DFT results

Crystal & System & Functional & Remark & Result \\
\hline
Si(100)-(2×1) with two H atoms per dimer, one at each end & surface Si atom (bonded to H and 2 Si, and to O of the adsorbate; 0.1 Å above the adsorbate-free surface's top heavy atom) beside reacted MoOCl4 (split into Cl4Mo (on H) and O (on Si)), adsorbate coverage of 0.85 per nm² & r2SCAN ΔSCF on r2SCAN+rVV10 geometries & its lab check passed, but had no case like this; other products may be lower & Si 2p3/2 core-level binding energy (CLBE, from the surface's pre-adsorption vacuum level, aligned to one measured peak) 105.03 eV; Si 2p3/2 BE shift from the substrate signal 1.18 eV; Si 2p3/2 core-level shift excluding final-state screening, relative to the same line of the substrate 0.52 eV; Si 2p3/2 core-level shift from the substrate line (final-state part only) 0.66 eV \\
amorphous HfO$_2$ bearing 6.7 OH groups per square nanometer & Si atom (bonded to 2 C and 2 Cl, and to O of the surface) of intact adsorbed SiMe2Cl2, adsorbate coverage of 0.84 per nm² & PBEsol ΔSCF on r2SCAN+rVV10 geometries & its lab check passed, but had no case like this; one small patch, and a learned potential made the glass; at best metastable, as a reacted form is lower; a bond of the surface opens & Si 2p3/2 core-level binding energy (CLBE, from the surface's pre-adsorption vacuum level, aligned to one measured peak) 106.23 eV \\
β-Si$_3$N$_4$ (0001) with surface densities of 6.0 nm⁻² for NH$_2$ and 6.0 nm⁻² for NH & Si atom (in C4H12N2Si; bonded to H and 2 N, and to N of the surface) of the adsorbed product of the step N-SiH(NMe2)2* + H → N-SiH(NMe2)(NMeCH2)* + H2 (earlier: SiH(NMe2)3 binds at N-H and loses NMe2 as HNMe2), adsorbate coverage of 0.67 per nm² & HSE06 ΔSCF on r2SCAN+rVV10 geometries & its lab check passed, but had no case like this; the product may have lower forms & Si 2p3/2 core-level binding energy (CLBE, from the surface's pre-adsorption vacuum level, aligned to one measured peak) 105.18 eV; Si 2p3/2 BE shift from the substrate signal 0.50 eV \\
α-cristobalite SiO$_2$(101) with 4.9 Q³ silanols/nm² & Si atom (in a molecule with no bond to the surface; bonded to 3 H and N) of intact adsorbed SiH3(NEt2), adsorbate coverage of 0.61 per nm² & PBEsol ΔSCF on r2SCAN+rVV10 geometries & its lab check passed, but had no case like this & Si 2p3/2 core-level binding energy (CLBE, from the surface's pre-adsorption vacuum level, aligned to one measured peak) 106.76 eV; Si 2p3/2 BE shift from the substrate signal -1.64 eV \\
clean (010) face of orthorhombic NiSi (Pnma, shortest axis b) & Si atom (bonded to 2 H, and to 2 Ni and Si of the surface) of intact adsorbed SiH2, adsorbate coverage of 0.89 per nm² & RPBE ΔSCF on r2SCAN+rVV10 geometries & its lab check passed, but had no case like this; the thin slab distorts; the surface is metastable, as it has a lower form; at best metastable, as a reacted form is lower; a bond of the surface opens & Si 2p3/2 core-level binding energy (CLBE, Fermi-level reference, aligned to one measured peak) 99.36 eV; Si 2p3/2 BE shift from the substrate signal -0.31 eV \\